Formula  Space group  Theory  Remark  Result
Hf<sub>3</sub>CSe<sub>3</sub>  P2<sub>1</sub>/m  r²SCAN  -  computed band gap including spin-orbit coupling 0.00 eV
Ta3Sn  Pm-3n  r²SCAN  -  electron occupation of the 5d subshell per tantalum atom 4.1; occupied Ta 5d band center relative to the Fermi level -1.89 eV; electron occupation of the 5s subshell per tin atom 1.2; occupied Sn 5s band center relative to the Fermi level -8.60 eV; electron occupation of the 5p subshell per tin atom 3.0; occupied Sn 5p band center relative to the Fermi level -3.58 eV
CaNiPt<sub>2</sub>  R-3m  r²SCAN  -  d ln M/d ln V 4.89; bulk modulus of elasticity 149 GPa
Sr<sub>3</sub>FeTiO<sub>7</sub>  I4mm  r2SCAN+U  -  L* value 49; CIE a* -1; color parameter b* -6; chroma C* 6
ordered Zr<sub>2.5</sub>Ti<sub>0.5</sub>Pd<sub>2</sub>  P4/mmm  r²SCAN  -  bare conduction-electron plasma energy E<sub>p</sub> 3.91 eV; lowest of the three principal unscreened plasma energies 2.48 eV; lowest plasmon excitation energy 11.68 eV; localised surface plasmon Q factor (−ε<sub>1</sub>/ε<sub>2</sub>) for 633 nm light 0.64; solar absorptance of an opaque sample 35 %; VLT (10 nm film) 34 %
ordered YIn<sub>0.8</sub>Al<sub>0.2</sub>  P4/mmm  r²SCAN  -  rigidity modulus 24.2 GPa; Young's modulus (Y) 64.4 GPa; Poisson's ratio 0.33; ρ 5.98 g/cc; bulk modulus of elasticity 62.4 GPa; universal anisotropy index (5G_V/G<sub>R</sub> + K<sub>V</sub>/K<sub>R</sub> − 6) 7.0
KF<sub>2</sub>  C2  HSE  -  size of the largest magnetic moment inside any fluorine atomic sphere 0.49 Bohr magnetons
Ca<sub>3</sub>BiSb  Pmmn  r2SCAN+rVV10  -  computed band gap E<sub>g</sub> 0.8 eV
Ag7MnF12  P-1  r2SCAN+U  -  ω<sub>p</sub> 0.26 eV; rms electron group velocity at E<sub>F</sub> 0.70 ×10⁵ m/s; product of electrical resistivity ρ and carrier mean free path λ 564 ×10⁻¹⁶ Ω m²; plasma frequency along the direction where it is lowest 0.12 eV; Drude plasma energy (maximum over directions) 0.36 eV; product of resistivity and electron mean free path along the most favourable axis 302 ×10⁻¹⁶ Ω m²
AcBiAs<sub>2</sub>  Pm  r2SCAN+rVV10 shifted to the HSE06 gap  -  long-wavelength index of refraction 4.58; electronic dielectric constant 21.0; RI at 589 nm 4.65; static electronic birefringence 1.591; birefringence Δn at 589 nm 2.092; direct absorption onset at α = 1 μm⁻¹ 0.62 eV
Zr4FeCo  I422  r²SCAN  metallic, and in good metals electrons carry most of the heat  B/G ratio 3.47; v<sub>l</sub> 4.65 km/s; shear sound velocity 2.12 km/s; v<sub>m</sub> 2.39 km/s; Debye temp. 268 K; glass limit of κ<sub>lat</sub> 0.70 W/m-K
Ruddlesden-Popper dicalcium manganate  I4<sub>1</sub>/acd  r2SCAN+U  -  m<sub>e</sub>* (∥ ab) 0.31 mₑ
NaIn(SeO<sub>3</sub>)<sub>2</sub>  Pnma  r²SCAN  -  electron occupation of the 2p subshell per oxygen atom 4.9; centre of gravity of the occupied O 2p states with respect to the top of the valence band -2.46 eV
BaNi2Sn  R-3m  r²SCAN  -  abs(C<sub>Q</sub>) for Ni 14.5 MHz; highest nuclear quadrupole resonance frequency of nickel 7.24 MHz; EFG V<sub>zz</sub> (Sn) 19.0 ×10²¹ V/m²; asymmetry parameter η of the Sn EFG tensor 0.00
Rh<sub>4</sub>Ir<sub>4</sub>Pt  I4/mmm  r²SCAN  -  average Bader volume of Rh 13.2 Å3; average Bader volume of Ir 14.8 Å3; average Bader volume of Pt 14.9 Å3
Ba3TiP3  Cmce  r2SCAN+rVV10  -  average Bader volume of Ba 29.7 Å3; average Bader volume of Ti 11.3 Å3; average Bader volume of P 37.9 Å3